DFT results

With harmonic transition-state theory on optB88-vdW//rev-vdW-DF2, we obtain for Al(CH3)2Cl2* dissociation to Al(CH3)Cl2* + CH3* on RuAl(100)-Al (remark: the same calculation in rev-vdW-DF2 missed its lab check on barriers) a log10(k1/s⁻¹), forward step, T = 200 °C of 11.0, a log10(k1/s⁻¹), forward step, T = 300 °C of 11.6, a log10(k1/s⁻¹), forward step, T = 400 °C of 11.9 and a 300 °C reverse rate constant per site at unit coverages, log10(k/s⁻¹) of 7.2.
With rev-vdW-DF2//r²SCAN+rVV10, we obtain for the etch step *Ti + *OH + HBr(g) → *Ti-Br + H2O(g) (HBr turning OH into H2O) on hydroxylated anatase TiO2 (001) surface, 4.7 terminal OH nm⁻² (1.28 nm² cell) (remark: not checked against measurements; a barrierless path may exist; a better way to the gas may need less; a higher saddle may lie on the way; the saddle covers only a later part of the step) an overall energy barrier, desorption included (largest energy rise from any state to any later state) of 1.68 eV.